Compound  Case  Theory  Remark  ETS(covered) − ETS(clean), both relative to the gas phase [eV]
the reaction CH3CH(CH3)OH* → CH3CH(CH2)OH* + H* on Ru(0001) precovered with 1.9 (Cp) per nm²  1.59 nm² cell  rev-vdW-DF2  this method missed its lab check on clean surfaces' barriers; the clean surface's cell may differ in width  0.30